First-principles data

With HSE06 on r2SCAN geometries, we obtain for a Zn atom (bonded to 4 O; 2.62 Å from the defect) at interstitial H (charge +1; as a hydroxyl; nearest metals Ga at 2.4 Å, Zn at 2.5 Å, Zn at 2.6 Å, In at 2.9 Å and Zn at 2.9 Å) in melt-quenched amorphous InGaZnO4 (quench rate 270 K/ps) (remark: such values missed their lab check; a learned potential made the glass; includes a lasting rearrangement of the glass) a nuclear quadrupole coupling constant C_Q of ⁶⁷Zn of 39.1 MHz.